We ran r²SCAN+U on the Sr2NiMoO6 (101) surface (I4/m) (remark: with the H2O split) and found that its adsorption energy of H2O on a metal or metalloid ion is -1.81 eV and its adsorption energy of CO on a metal or metalloid ion less that of H2O is 1.16 eV.